Calculations on interstitially incorporated H at the SiO2/Si(001) boundary, abrupt interface structure (1.69×10¹⁴ cm⁻²) with DFT (r2SCAN) (remark: another sort of site lies lower; a nearly equal site gives another shift; an idealized interface; this method failed its lab check) yield a segregation energy from bulk Si of -0.09 eV and an upward shift of the SiO2 band edges relative to silicon caused by the dopant of -0.13 eV. Calculations on the orthorhombic Pd2B(010)/tetragonal Ca4Bi2O(001) interface with r2SCAN+rVV10 with HSE06 band edges (remark: this method failed a lab check: a barrier's change between two metals on one substrate) yield an n-type Schottky barrier height of 1.41 eV and a p-type Schottky barrier height of -0.48 eV.